Formula	Symmetry	Functional	Remark	Formation energy [eV per atom]	lab value
Hf3FeCo2	P4/mmm	DFT-PBEsol	-	-0.39	-
MoZrSnSe6	P312	vdW-DF-cx	doubtful: it includes the strain energy of another functional's geometry	-0.68	-
lanthanum pyrosilicate	P2_1	DFT-HSE06	doubtful: it includes the strain energy of another functional's geometry	-3.15	-
niobium monoboride	Pnma	MS0	doubtful: it includes the strain energy of another functional's geometry	-0.74	-
fluorite-type stannic oxide	Fm-3m	MACE-MPA-0 (machine-learned potential)	-	-1.61	SnO2 (tetragonal, P42/mnm): formation enthalpy = -580.7 kJ/mol, or -2.006 eV/atom (298 K)
TlSr2BiO5	Immm	DFT-r2SCAN	-	-1.93	-
MgZr3N	Pm-3m	DFT-HSE06	-	-0.80	-
Pb2GeSe4	P21/m	DFT-PBEsol	-	-0.37	-
LaNb2Al4	I4/mmm	MACE-MPA-0 (machine-learned potential)	-	-0.39	-
stannite-type CCdTS	-	TPSS	doubtful: it includes the strain energy of another functional's geometry	-0.36	-
Au2SnBi	P-6m2	DFT-PBEsol	-	-0.12	-
Ba5Cd	C2/m	PET-OMat-S (machine-learned potential)	-	-0.10	-
CaAgBi	P4/nmm	LAK	doubtful: it includes the strain energy of another functional's geometry	-0.46	-
ZrIr3B	Pm-3m	DFT-PBEsol	-	-0.56	-
Ga3AlPSb3	Pmm2	r2SCAN+SOC	-	-0.29	-
LiNbRuSi	F-43m	GAM	-	-0.44	-
Lu9Al3SO2	P-3m1	DFT-r2SCAN	-	-1.19	-
SnCN2	R-3m	RPA@r2SCAN	-	0.37	-
Co4Ni	Immm	DFT-PBEsol	-	0.01	-
Zr2CuAl	P4/mmm	DFT (LDA)	-	-0.33	-
MoAsP	P2/c	PET-MAD-S 1.6 (machine-learned potential)	-	-0.40	-
Ga2Al2NP3	P3m1	PET-OMat-S (machine-learned potential)	-	-0.45	-
Li2RaGeSe4	I-42m	PET-MAD-S 1.6 (machine-learned potential)	-	-1.27	-
NbVPt14	P-1	r2SCAN+rVV10	doubtful: it includes the strain energy of another functional's geometry	-0.35	-